First-principles data

lanthanum nickel tin oxide La2NiSnO6 in P21/c, No. 14, under biaxial strain of +1% in the (001) plane
functional: r2SCAN
largest local spin magnetic moment μ_spin: 1.658 μB

Mo-Ir-Co compound Mo2IrCo in P3m1, No. 156, under biaxial strain of +1% in the (0001) plane
functional: LDA
N(E) within ~0.2 eV of EF: 1.015 states/eV per atom
average Fermi velocity: 3.370 10⁵ m/s
spin polarization near the Fermi level: -18.40 %
largest local spin magnetic moment μ_spin: 0.686 μB

tin germanide Sn5Ge in Cm, No. 8
functional: TPSS
N(E) within ~0.4 eV of EF: 0.101 states/eV per atom

Ni-Al compound Ni3Al4 in C2/m, No. 12, uniaxial [010] strain of +2%
functional: PBE
N(E) within ~0.2 eV of EF: 0.502 states/eV per atom

lithium silver iron oxide LiAgFe2O4 in Imma, No. 74
functional: PBE+U
E_f: -1.43 eV atom⁻¹

AlTaN2O in C2/m, No. 12, under biaxial strain of +1.6% in the (001) plane
functional: PBEsol
electron effective mass m*: 0.47 m0

HfZrSe2Te2, 2D form, in-plane εxx = εyy = +2.4%
functional: PET-OMat-S (machine-learned potential)
energy relative to the unstrained structure: 9.541 meV per atom
average in-plane stress σ2D (+ tensile, − compressive): 1.427 N/m

LaLuO3 in P21/m
functional: PBEsol
calculated VBM–CBM gap: 3.86 eV
measured: LaLuO3 (perovskite, Pnma): optical gap 5.6 eV

Li-Cd compound Li3Cd in Fm-3m, No. 225
functional: PET-MAD-S 1.6 (machine-learned potential)
mean atomic volume: 17.8 Å³/atom

gold aluminum telluride AuAlTe2 in P-3m1, No. 164
functional: MACE-MPA-0 (machine-learned potential)
elastic stiffness c11: 73.91 GPa
elastic stiffness c12: 58.14 GPa
elastic stiffness c13: 48.92 GPa
elastic stiffness c33: 98.03 GPa
elastic stiffness c44: -13.29 GPa

CdSnSeTe in P3m1
functional: PET-OMAD-S (machine-learned potential)
G_VRH: 6.86 GPa
Young's modulus E in the Hill approximation: 19.23 GPa
elastic stiffness c11: 53.54 GPa
elastic stiffness c12: 50.02 GPa
elastic stiffness c13: 14.76 GPa
elastic stiffness c33: 44.03 GPa

SnGeSi2O8 in C2, No. 5, under biaxial strain of -1% in the (010) plane
functional: MACE-MPA-0 (machine-learned potential)
energy relative to the unstrained structure: 0.453 meV per atom
mean biaxial stress (tension positive): -0.431 GPa

tungsten arsenide WAs2 in P63/mmc, No. 194
functional: PBEsol
remark: doubtful
G_VRH: 49.05 GPa
Young's modulus E in the Hill approximation: 128.8 GPa
elastic stiffness c11: 146.5 GPa
elastic stiffness c12: 76.75 GPa
elastic stiffness c13: 85.89 GPa
elastic stiffness c33: 301.3 GPa

Ca3ZnO4 in P-6m2
functional: PBE
remark: without LO-TO splitting
highest phonon wavenumber at q = 0 (without LO–TO splitting): 576 cm^-1

barium tin hafnium oxide Ba3SnHf2O9 in P4/mmm, No. 123
functional: PBE+rVV10L
mean atomic volume: 14.6 Å³/atom

ordered Mg0.75Cd0.25F2 in Amm2, No. 38
functional: PBEsol
crystallographic density Dx: 3.889 g/cc
mean nearest-neighbor separation: 2.003 Å
a: 6.736 Å
b-axis length: 13.43 Å
c-axis length: 6.368 Å